Computed values

## CpNiNO + CH3OH → Ni(CH3O)(NO) + CpH (gas phase)
transition-state theory with Eckart tunneling on ωB97M-V//ωB97X-D3(BJ) results
remark: this method missed its lab check on rates; spin-contaminated
log10 of the reaction efficiency k/k_coll at 100 °C in the high-pressure limit: -19.1
log10 of the reaction efficiency k/k_coll at 200 °C in the high-pressure limit: -15.9
log10 of the reaction efficiency k/k_coll at 300 °C in the high-pressure limit: -13.8
log10 of the reaction efficiency k/k_coll at 400 °C in the high-pressure limit: -12.3

## protonolysis reaction Hf(CH3O)2(OH)2(g) + H2O(g) → Hf(CH3O)(OH)3(g) + CH3OH(g)
transition-state theory with Eckart tunneling on ωB97M-V//ωB97X-D3(BJ) results
remark: this method missed its lab check on rates; overstated, as the saddle lies below the reactants
log10 of the reaction efficiency k/k_coll at 100 °C in the high-pressure limit: -3.9
log10 of the reaction efficiency k/k_coll at 200 °C in the high-pressure limit: -4.2
log10 of the reaction efficiency k/k_coll at 300 °C in the high-pressure limit: -4.3
log10 of the reaction efficiency k/k_coll at 400 °C in the high-pressure limit: -4.4

## Ni(tmeda)Cl2 + Cl → Ni(CH3N(CH3)CH2CHN(CH3)CH3)Cl2 + HCl in the gas phase, tmeda: tetramethylethylenediamine
transition-state theory with Eckart tunneling on ωB97M-V//ωB97X-D3(BJ) results
remark: not checked against measurements; spin-contaminated; part of the path wasn't followed, so the barrier may be higher; overstated, as the saddle lies below the reactants
log10 of the reaction efficiency k/k_coll at 100 °C in the high-pressure limit: 0.0
log10 of the reaction efficiency k/k_coll at 200 °C in the high-pressure limit: -0.2
log10 of the reaction efficiency k/k_coll at 300 °C in the high-pressure limit: -0.5
log10 of the reaction efficiency k/k_coll at 400 °C in the high-pressure limit: -0.8

## gas-phase ligand exchange Ti(N(CH3)2)2Cl2 + Si2H6 → TiH(N(CH3)2)Cl2 + CH3N(CH3)SiH2SiH3
transition-state theory with Eckart tunneling on ωB97M-V//ωB97X-D3(BJ) results
remark: not checked against measurements
log10 of the reaction efficiency k/k_coll at 100 °C in the high-pressure limit: -14.2
log10 of the reaction efficiency k/k_coll at 200 °C in the high-pressure limit: -12.6
log10 of the reaction efficiency k/k_coll at 300 °C in the high-pressure limit: -11.5
log10 of the reaction efficiency k/k_coll at 400 °C in the high-pressure limit: -10.8

## gas-phase protonolysis of (MeCp)Rh(chd) by HCOOH, giving Rh(HCOO)(chd) and MeCpH, MeCpH: 1-methylcyclopentadiene, chd: 1,3-cyclohexadiene
transition-state theory with Eckart tunneling on ωB97M-V//ωB97X-D3(BJ) results
remark: this method missed its lab check on rates
log10 of the reaction efficiency k/k_coll at 100 °C in the high-pressure limit: -21.1
log10 of the reaction efficiency k/k_coll at 200 °C in the high-pressure limit: -18.0
log10 of the reaction efficiency k/k_coll at 300 °C in the high-pressure limit: -15.9
log10 of the reaction efficiency k/k_coll at 400 °C in the high-pressure limit: -14.3

## the gas-phase ligand exchange NbBr5 + Al(N(CH3)2)3 → Nb(N(CH3)2)Br4 + Al(N(CH3)2)2Br
transition-state theory with Eckart tunneling on ωB97M-V//ωB97X-D3(BJ) results
remark: not checked against measurements; in ωB97M-V at 300 °C it's limited by collisions, so only an upper bound; overstated, as the saddle lies below the reactants
log10 of the reaction efficiency k/k_coll at 100 °C in the high-pressure limit: 0.0
log10 of the reaction efficiency k/k_coll at 200 °C in the high-pressure limit: 0.0
log10 of the reaction efficiency k/k_coll at 300 °C in the high-pressure limit: 0.0
log10 of the reaction efficiency k/k_coll at 400 °C in the high-pressure limit: -0.1

## gas-phase ligand exchange via proton transfer RuCl4 + CH3CH(CH3)OH → Ru(CH3CH(CH3)O)Cl3 + HCl
transition-state theory with Eckart tunneling on ωB97M-V//ωB97X-D3(BJ) results
remark: this method missed its lab check on rates; a ground state's spin is unsure
log10 of the reaction efficiency k/k_coll at 100 °C in the high-pressure limit: -6.2
log10 of the reaction efficiency k/k_coll at 200 °C in the high-pressure limit: -6.1
log10 of the reaction efficiency k/k_coll at 300 °C in the high-pressure limit: -6.0
log10 of the reaction efficiency k/k_coll at 400 °C in the high-pressure limit: -5.9

## gas-phase oxidative addition WCp2 + HF → WHCp2F
transition-state theory with Eckart tunneling on ωB97M-V//ωB97X-D3(BJ) results
remark: this method missed its lab check on rates; needs a change of spin, so may be far slower; may be far slower at low pressure; a path in another spin may be far faster; strong spin-orbit coupling is left out
common logarithm of the high-pressure-limit reaction probability per collision at 100 °C on the triplet potential energy surface: -12.5
common logarithm of the high-pressure-limit reaction probability per collision at 200 °C on the triplet potential energy surface: -10.6
common logarithm of the high-pressure-limit reaction probability per collision at 300 °C on the triplet potential energy surface: -9.4
common logarithm of the high-pressure-limit reaction probability per collision at 400 °C on the triplet potential energy surface: -8.5